Simulation summary

HSE predicts that Ga5PN3Sb (R3m) has a formation energy per atom of -0.16 eV per atom.
r²SCAN predicts that intermetallic MgScCu (P-62m) has a formation energy per atom of -0.16 eV per atom.
r2SCAN+rVV10 gives Sn2ZrSiO6 (R3) a formation energy per atom of -2.46 eV per atom.
r2SCAN+rVV10 gives Ca3MnCuO5 (calcium manganese copper oxide) (Imm2) a formation energy per atom of -2.53 eV per atom.
SevenNet-l3i5 (machine-learned potential) gives intermetallic Ru2PdAl3 (Cmmm) a formation energy per atom of -0.80 eV per atom.
HSE predicts that intermetallic Ta3Ti2W (Cmmm) has a formation energy per atom of 0.02 eV per atom.
PET-OMAD-S (machine-learned potential) gives KRbBi2S4 (potassium rubidium bismuth sulfide) (C2) a formation energy per atom of -0.76 eV per atom.
BEEF-vdW predicts that InAlSb2 (P4/mmm) has a formation energy per atom of 0.16 eV per atom.
MACE-MPA-0 (machine-learned potential) predicts that intermetallic WMo2Pt (P4_2/mmc) has a formation energy per atom of -0.12 eV per atom.
r2SCAN+rVV10 gives In5P3As2 (R3m) (remark: doubtful: it includes the strain energy of another functional's geometry) a formation energy per atom of -0.35 eV per atom.
r²SCAN predicts that Y2ScAlS6 (yttrium scandium aluminum sulfide) (R3) has a formation energy per atom of -2.03 eV per atom.
r2SCAN-L gives Ga2B2AsP3 (Pm) a formation energy per atom of -0.23 eV per atom.
LDA gives Ga4PAs2Sb (R3m) a formation energy per atom of -0.24 eV per atom.
HSE predicts that rubidium hexafluorohafnate(IV) (P-3m1) (remark: doubtful: it includes the strain energy of another functional's geometry) has a formation energy per atom of -3.56 eV per atom.
TM predicts that La2PtAg (P4/mmm) has a formation energy per atom of -0.55 eV per atom.
SOGGA11 predicts that intermetallic Pd6In3Ti2Ga (Cmmm) has a formation energy per atom of -0.58 eV per atom.